We ran DFT-LDA on TiSeHI (space group R3m) and found that its formation energy is -1.0 eV atom⁻¹.
When antiperovskite Ba3SnO (space group Pm-3m) is calculated with r2SCAN meta-GGA, the formation energy is -1.6 eV atom⁻¹.
We ran HSE06 hybrid DFT on orthorhombic Cr1 Cu1 Ni1 S4 (space group I222) (remark: doubtful: it includes the strain energy of another functional's geometry) and found that its formation energy is -0.2 eV atom⁻¹.
We ran PET-MAD-S 1.6 (machine-learned potential) on triclinic F5 Sc1 Sr1 (space group P-1) and found that its formation energy is -4.1 eV atom⁻¹.
When InAlTe3 (space group P21/m) is calculated with DFT-LDA, the formation energy is -0.3 eV atom⁻¹.
When hexagonal N5 Ti2 W3 (space group P-6m2) is calculated with DFT (PBEsol), the formation energy is -1.0 eV atom⁻¹.
When trigonal Al4 As3 In2 P3 (space group P3m1) is calculated with HSE06 hybrid DFT (remark: doubtful: it includes the strain energy of another functional's geometry), the formation energy is -0.5 eV atom⁻¹.
When tetragonal Au2 Mg2 Y1 (space group I4/mmm) is calculated with LAK, the formation energy is -0.6 eV atom⁻¹.
We ran AM05 on BeZnB (space group F-43m) and found that its formation energy is 0.3 eV atom⁻¹.
We ran PET-MAD-S 1.6 (machine-learned potential) on In3Al5P6Bi2 (space group R3m) and found that its formation energy is -0.4 eV atom⁻¹.
When orthorhombic Mo1 Ti1 (space group Imma) is calculated with r2SCAN+SOC, the formation energy is -0.1 eV atom⁻¹.
We ran r2SCAN-L on tetragonal Au1 Ni1 Ta2 (space group P4mm) (remark: doubtful: it includes the strain energy of another functional's geometry) and found that its formation energy is -0.1 eV atom⁻¹.
We ran HSE06 hybrid DFT on tetragonal H2 Rb2 S1 (space group I4/mmm) and found that its formation energy is -0.6 eV atom⁻¹.
We ran DFT-LDA on monoclinic Pb3 S1 Se1 Te1 (space group C2/m) and found that its formation energy is -0.5 eV atom⁻¹.
When trigonal K2 Mg2 O7 Si2 (space group P-31m) is calculated with r2SCAN meta-GGA, the formation energy is -2.9 eV atom⁻¹.
When LiIn4F5 (space group I4/m) is calculated with r2SCAN+rVV10, the formation energy is -2.1 eV atom⁻¹.